Simulation summary

DD-r²SCAN predicts that a vacancy on the Ga sublattice in zinc-blende GaAs in F-43m, no. 216 (N↑ − N↓ equivalent to 3 μB at q = 0 and 2 μB at q = -1) (remark: the spin is unsure; such values missed their lab check) has a reorganization energy in charge state 0, from the optimized geometry of charge state -1 of 0.18 eV, a S (q = 0, from the q = -1 geometry) of 15, an accepting-mode phonon energy ħΩ for charge state 0, along the 0/-1 configuration coordinate of 11 meV, a reorganization energy in charge state -1, from the optimized geometry of charge state 0 of 0.28 eV, a S (q = -1, from the q = 0 geometry) of 20 and an accepting-mode phonon energy ħΩ for charge state -1, along the 0/-1 configuration coordinate of 14 meV.
r2SCAN gives an In atom (bonded to 5 O; 2.26 Å from the defect) at an O vacancy holding one H (charge +1; as H on metal; the missing O was bonded to 4 In; nearest metals In at 2.2 Å, In at 2.3 Å, In at 2.5 Å, In at 2.7 Å and Zn at 2.9 Å) in amorphous In-Zn mixed oxide with a molar In-to-Zn ratio of 5:1 (remark: such values missed their lab check, which had only other elements; a learned potential made the glass) a quadrupole coupling constant C_Q of ¹¹⁵In of -196 MHz and an electric-field-gradient (EFG) asymmetry η of 0.25.
scalar-relativistic PBE0 predicts that an isolated pair of neutral Si and V atoms (lowest electronic state found, spin-unrestricted) (remark: unlike r2SCAN's) has a net unpaired electron count at an internuclear distance of 0.8 Å of 1.
a collision-limit estimate on CCSD(T)//PBE0-D3(BJ) gives the gas-phase reaction AsH2Cl → AsH2 + Cl (remark: not checked against measurements) a maximum possible log10 k∞ at 200 °C, k∞ in s⁻¹ of -16.5, a maximum possible log10 k∞ at 300 °C, k∞ in s⁻¹ of -10.8 and a maximum possible log10 k∞ at 400 °C, k∞ in s⁻¹ of -6.8.
r²SCAN+rVV10 predicts that an unsupported 3-cation-layer (001) slab cleaved from ferroelectric o-HfO<sub>2</sub> (Pca21) (P along [001], double-sided H<sub>2</sub>O adsorption (2 per face) with 1 H⁺ removed at P+ and re-adsorbed at P−, all per 26 Å² cell) (remark: not checked against measurements) has a bulk-normalized polar displacement at the slab center (component along the bulk polarization) of 106 %, a size of the in-plane polar shift between the cation and anion sublattices in the middle of the film of 0.035 Å and a polar displacement Δz (cation minus anion) in the central layers of the slab, toward the positive surface of 0.306 Å.
RPBE gives a pseudomorphic Al film on TiN(111), with the next N layer fully replaced by O (remark: the same calculation in r2SCAN+rVV10 missed its lab check on wetting; an idealized termination) a per-atom energy of deposited monolayer 1 relative to the unstrained bulk metal (negative if the film wets the substrate) of 0.05 eV, a layer 2 addition energy per atom, relative to the equilibrium bulk metal of 0.23 eV, a layer 3 addition energy per atom, relative to the equilibrium bulk metal of -0.02 eV, an areal energy cost of depositing the first monolayer from the bulk metal (negative if favorable) of 0.11 J m-2 and a cohesive energy per atom of the first monolayer on the substrate, including film–substrate bonding, vs. free atoms (positive = bound) of 3.11 eV.
HSE06 predicts that a Fe interstitial defect in cuprite (Cu<sub>2</sub>O) (remark: a lower state may be missing; spin-orbit coupling matters here, and is left out; less sure for a partly filled d or f shell; the guest may have taken a host atom's site; this method missed its lab check) has a (+2/+1) defect level above the top of the valence band of 0.53 eV and a (+2/+1) defect level below the bottom of the conduction band of 1.50 eV.
B3LYP-D4/C-PCM with no outer waters predicts that aqueous [Cr(C2H7NO)(H2O)5]³⁺ (octahedral, quartet, ligand bound by 1 alcohol O, protonated at amine N; ligand, in any protonation state: ethanolamine) has an oxygen–hydrogen bond length for the most positive hydrogen of 0.974 Å, a zero-point energy correction of 600.9 kJ mol⁻¹ and a coordination number of Cr of 6.
r²SCAN ΔSCF predicts that a P-on-Se substitution in 2H-WSe<sub>2</sub> (2H polytype, at the measured lattice, charge -1, atom: Se with 3 W at 2.52 Å, 3.3 Å from the defect) (remark: such values missed their lab check, which had only other elements) has a Se 3d core-level binding energy shift from the defect-free crystal of -0.44 eV, an initial-state term of ΔE<sub>B</sub>(Se 3d) (defective minus perfect crystal) of -0.44 eV and a core-hole screening component of the selenium 3d XPS chemical shift vs. the defect-free crystal of 0.00 eV.
HSE06 on r²SCAN geometries gives a Ga atom (bonded to 5 O; 3.40 Å from the defect) at an O vacancy (charge +2; the missing O was bonded to 2 In and 1 Zn; nearest metals In at 2.2 Å, In at 2.5 Å, Zn at 2.7 Å, Ga at 3.4 Å and Ga at 3.5 Å) in amorphous InGaZnO_x (In/Ga/Zn molar ratio 1/3/2) (remark: such values missed their lab check; a learned potential made the glass; includes a lasting rearrangement of the glass) a ⁷¹Ga quadrupolar coupling constant C_Q of -20.7 MHz.
r²SCAN+rVV10//rev-vdW-DF2 gives the surface step Al(C2H5)3* + RhCl3* → Al(C2H5)3Cl* + RhCl2* on the Al/Rh-terminated (110) face of RhAl (remark: the same calculation in rev-vdW-DF2 missed its lab check; only an estimate, as no saddle converged) an E<sub>a</sub> relative to separately adsorbed reactants of 0.59 eV.
scalar-relativistic ωB97M-V predicts that a single gas-phase pair of neutral Zn and Pb atoms (state: lowest found, energy reference: free atoms) (remark: not checked against measurements; lacks spin-orbit coupling, which matters here) has an interaction energy at a separation of 1.8 Å of 5.989 eV, an interaction energy at a separation of 2 Å of 2.162 eV, an interaction energy at a separation of 2.2 Å of 0.483 eV and an interaction energy at a separation of 2.4 Å of -0.209 eV.
RPBE//rev-vdW-DF2 gives loss of one I atom from adsorbed SiFI3 to the surface, forming SiFI2* and I*, on Si-terminated TiSi2 (C54) (111) an E<sub>TS</sub> − E(gas-phase reactant) of 0.60 eV.
PBE0-D3(BJ) on r²SCAN+rVV10 geometries gives the reaction Si-C + HF → Si-F + H-C of one molecule with one Si-C bond in H-free amorphous silicon oxycarbide with 9 at.% C (Si<sub>42</sub>C<sub>10</sub>O<sub>64</sub> model) (for a representative 1.89 Å bond between the Si under attack (bound to 2 O, 2 C) and the leaving-group C (bound to 4 Si, at 84°, 103° and 112° to the bond)) (remark: the glass is a bond-switching model) a calculated E<sub>g</sub>(Γ) before the molecule arrives of 6.84 eV, a calculated E<sub>g</sub>(Γ) of the cell in the reactant complex of 6.82 eV, a calculated E<sub>g</sub> (Γ point, TS) of 6.57 eV and a calculated product-state energy gap of the cell at the Gamma point of 6.80 eV.
scalar-relativistic r²SCAN gives a single gas-phase pair of neutral Al and Os atoms (lowest-energy electronic solution found) an energy separation of the two lowest-lying electronic configurations found at an internuclear distance of 0.3 Å of 0.95 eV, an energy separation of the two lowest-lying electronic configurations found at an internuclear distance of 0.35 Å of 0.57 eV, an energy separation of the two lowest-lying electronic configurations found at an internuclear distance of 0.4 Å of 0.46 eV, an energy separation of the two lowest-lying electronic configurations found at an internuclear distance of 0.7 Å of 0.49 eV, an energy separation of the two lowest-lying electronic configurations found at an internuclear distance of 0.8 Å of 0.51 eV and an energy separation of the two lowest-lying electronic configurations found at an internuclear distance of 0.9 Å of 0.92 eV.
r²SCAN+rVV10 with HSE06 band edges predicts that a B interstitial defect in α-GeTe (remark: a lower state may be missing; spin-orbit coupling matters here, and is left out; this method missed its lab check) has a (0/−2) defect level above the top of the valence band of 0.29 eV and a (0/−2) defect level below the bottom of the conduction band of 0.43 eV.